Compound & Theory & Result \\
\hline
Sn for Si in the film (site 10, with 8 Ti and 1 Si as neighbours) at a contact of amorphous Ti0.62Si0.38 on Si, sample 3 & PET-MAD (a learned potential, unrelaxed) & segregation energy ΔE$_{seg}$ vs. bulk -0.351 eV \\
Sb for Si in the film (site 10, with 7 Ti and 1 Si as neighbours) at a contact of amorphous Ti0.50Si0.50 on Si, sample 23 & r²SCAN (VASP, relaxed, spin orbit: False) & segregation energy ΔE$_{seg}$ vs. bulk -1.06 eV; ΔSBH for electrons -0.0195 eV; volume increase due to the dopant 3.32 Å^3 \\
amorphous Ti$_{0.50}$Si$_{0.50}$ contact on Si (sample 18) with S in place of the Si atom at site 3 in the film (adjacent to 2 Ti and 3 Si) & r²SCAN (VASP, relaxed) & segregation energy ΔE$_{seg}$ vs. bulk -2.03 eV; ΔSBH for electrons -0.413 eV; volume increase due to the dopant -4.47 Å^3 \\
arsenic in place of germanium at site 5, coordinated to 3 Ti and 2 Si, inside the amorphous Ti$_{0.33}$(Si,Ge)0.67 layer contacting the Si$_{0.5}$Ge$_{0.5}$ substrate (sample 3) & r²SCAN (VASP, relaxed) & segregation energy ΔE$_{seg}$ vs. bulk -1.22 eV; ΔSBH for electrons 0.0254 eV; volume increase due to the dopant -2.81 Å^3 \\